crystal, case, method, Si-Cl distance at the transition state (a bond that the reaction forms) [Å], Si-H distance at the transition state (a bond that the reaction forms) [Å], scissile Cl–H bond length in the transition structure [Å], TS bond distance of the Si–Si bond cleaved in the reaction [Å], ν_imag(TS) (lower bound) [cm^-1]
Si(100)-2×1 with the dangling bond of every dimer atom saturated by one H, "etch step (*Si)2(*SiH)SiH + HCl(g) → (*Si)(*SiH)SiHCl + *SiH (HCl breaking the Si-Si back bond; biaxially strained by +2%), computational cell spanning 1.23 nm² in the surface plane", r2SCAN+rVV10, 2.98, 1.69, 1.93, 2.76, 428